First-principles data

| Crystal | System | Functional | E<sub>vac</sub> − E<sub>VBM</sub> [eV] |
|---|---|---|---|
| GeBi2Te4 | sheet, -1.6% uniaxial strain in its plane, at right angles to a shortest lattice vector | DFT (PBE) | 5.1 |